DFT results

| Crystal | Symmetry | System | Functional | Mobility of electrons at 900 K by AMSET along the second-best axis [cm²/(V s)] | Share of polar phonons in the pure crystal's scattering of electrons at 900 K [%] | Rate at which polar phonons scatter electrons in the pure crystal at 900 K [per ps] | Mobility with 10¹⁹ electrons per cm³ at 900 K by AMSET [cm²/(V s)] | Conductivity with 10¹⁹ electrons per cm³ at 900 K by AMSET [S/cm] | Peak power factor with electrons at 900 K by AMSET along the best axis [μW/(cm K²)] |
|---|---|---|---|---|---|---|---|---|---|
| Au3TaTe4 | P-43m | temperature: 900, carriers: electrons, doping: 19 | DFT-r2SCAN | 3 | 86 | 127.7 | 3 | 4 | 15.5 |
| NbAu3Te4 | P-43m | temperature: 900, carriers: electrons, doping: 19 | DFT-r2SCAN | 6 | 86 | 97.3 | 4 | 7 | 22.2 |
| 2H-tungsten telluride | - | temperature: 900, carriers: electrons, doping: 19 | DFT-r2SCAN | 129 | 66 | 16.8 | 62 | 99 | 145.8 |